GGA-PBEsol predicts that V2Al5Zn (space group Cmmm) has a mean nearest-neighbour (NN) distance of zinc for a coordination number of 12 of 2.729 angstrom. r²SCAN gives Hf3ZnCd2Ga6 (space group C2/m) a mean nearest-neighbour (NN) distance of zinc for a coordination number of 12 of 2.879 angstrom and a mean nearest-neighbour (NN) distance of cadmium for a coordination number of 12 of 2.923 angstrom.